Computed values

A15 Nb3In, DFT-r2SCAN optimised crystal structure / PBEsol + Boltzmann transport with a constant mean free path (remark: the same calculation in r2SCAN missed its lab check; the lattice has imaginary phonons at 295 K in one or more functionals; the mean Hall coefficient's sign depends on the scattering that is assumed) / ordinary weak-field Hall coefficient at 295 K (negative if electron-like): -0.708 ×10⁻¹⁰ m³/C
substitutional In on the Sn site in freestanding 1T-SnSe2 monolayer / rev-vdW-DF2 / most stable charge with Fermi level in mid gap: -1 e
CH3NHCCH* → CH3NCCH* + H* on Al/Co-terminated CoAl(110) / rev-vdW-DF2 (remark: this method missed its lab check) / activation barrier from the adsorbed reactant: 0.81 eV / energy of the transition state relative to the gas-phase reactant: -2.50 eV
atomic Cl adsorbed on Ge(110), with one H on each top Ge atom, coverage of 0.74 nm⁻² / r2SCAN+rVV10 (remark: a bond of the surface opens) / shortest bond from adsorbate Cl to surface Ge: 2.20 Å
phosphosilicate glass with one P to eight Si (modelled as Si32P4O74), reaction Si-O + HBr → Si-Br + H-O of one molecule with one Si-O bond, at one 1.62 Å bond picked as typical, with the attacked Si bonded to 4 O, and the leaving O to 2 Si at an angle of 148° to the bond / PBE0-D3(BJ) on r2SCAN+rVV10 geometries (remark: barely checked against measurements; the glass is a bond-switching model; probably about 0.2 eV too low, to judge by coupled cluster on molecules) / transition-state energy (relative to the free gas and the empty glass): 1.93 eV / activation barrier (from the molecule's lowest state beside the bond): 0.98 eV
gaseous [Mo(OMe)4]2 / r2SCAN-D4//PBE0-D3(BJ) (remark: a ground state's spin is unsure) / energy of the quintet relative to the singlet: 2.8 kJ/mol
gas-phase abstraction reaction of H atoms with SiBr4 to give SiBr3 and HBr / PW6B95-D3(BJ)//ωB97X-D3(BJ) / reaction enthalpy at 298 K: -1.1 kJ/mol
bare Cu(111) surface, SiH2I2 adsorbed on a full inhibitor layer of butanethiol (bound by BuSH → C4H9S* + ½ H2; 6.1 per nm²), less one molecule per cell,, 1.48 nm² supercell / optB88-vdW//r2SCAN+rVV10 (remark: not checked against measurements) / molecular adsorption energy (negative if bound): -0.90 eV
rock-salt magnesium oxide, complex formed by a Na-on-Mg substitution and a missing O atom, ground-state configuration in each charge state / HSE06 (remark: not checked against measurements) / change in formation energy at a hydrostatic volume change of -1.5% (charge +1, Fermi level at the valence band top): 125 meV / change in formation energy at a hydrostatic volume change of +1.5% (charge +1, Fermi level at the valence band top): -128 meV / change in formation energy at -2% biaxial strain in the (001) plane in the most favourable orientation (charge +1, Fermi level at the valence band top): 224 meV / change in formation energy at +2% biaxial strain in the (001) plane in the most favourable orientation (charge +1, Fermi level at the valence band top): -307 meV / change in formation energy at -1% strain under uniaxial stress along [110] in the most favourable orientation (charge +1, Fermi level at the valence band top): 73 meV / change in formation energy at +1% strain under uniaxial stress along [110] in the most favourable orientation (charge +1, Fermi level at the valence band top): -37 meV
quartz (silica) [P3_221, #154], complex formed by a C-on-O substitution and a C-on-O substitution, q = 0 / r2SCAN (remark: such values missed their lab check) / initial-state O 1s binding-energy shift from the perfect crystal (mean over 2 atoms 3.7 Å from the defect's centre): 0.01 eV / initial-state O 1s binding-energy shift from the perfect crystal (one atom 4.0 Å from the defect's centre): 0.07 eV / initial-state O 1s binding-energy shift from the perfect crystal (one atom 4.3 Å from the defect's centre): 0.14 eV
CuAl [C2/m], W on Cu's site, the 4i Cu site whose nearest neighbor is Al at 2.38 Å, cell with β = 125° / RPBE (remark: not checked against measurements) / formation energy relative to that of W's most stable site (extreme Cu-rich limit, where a native defect costs no energy): 0.21 eV / formation energy relative to that of W's most stable site (extreme Al-rich limit, where a native defect costs no energy): 0.21 eV / formation energy relative to that of W's most stable site (chemical potentials midway between their two extremes): 0.21 eV
YMo6Se8 [R-3], r2SCAN structure / LAK + Boltzmann transport with a constant relaxation time (remark: the same calculation in r2SCAN missed its lab check on Hall coefficients for a constant mean free path; the mean Hall coefficient's sign depends on the scattering that is assumed; so anisotropic that a polycrystal's value can lie far from the mean) / ordinary weak-field Hall coefficient at 295 K (negative if electron-like) (field along a): 13.6 ×10⁻¹⁰ m³/C / ordinary weak-field Hall coefficient at 295 K (negative if electron-like) (field along c): -29.1 ×10⁻¹⁰ m³/C / ordinary weak-field Hall coefficient at 295 K (negative if electron-like) (averaged over directions): -0.623 ×10⁻¹⁰ m³/C